Simulation summary

When Cd substituting for Ag in Ag2GeS2Te [Imm2] (10% Cd) is calculated with DFT-PBEsol, the computed gap between filled and empty levels is 0.000 eV. When Ge on the Se site in PbSe2 (lead diselenide) [I4/mcm] (1 of 16 replaced) is calculated with vdW-DF2, the computed gap between filled and empty levels is 0.000 eV.